Simulation summary

- 0°-aligned GaSe bilayer with one layer shifting laterally from AbbA BccB to AbbA CaaC registry, site letters run upward through the stack, cations lowercase and anions uppercase: r²SCAN+rVV10 (remark: not checked against measurements) Frenkel-Kontorova shear soliton energy 0.683 eV/nm, tensile domain wall energy (Frenkel-Kontorova model) 1.110 eV/nm, Frenkel–Kontorova width of a tensile-type domain wall 7.39 nm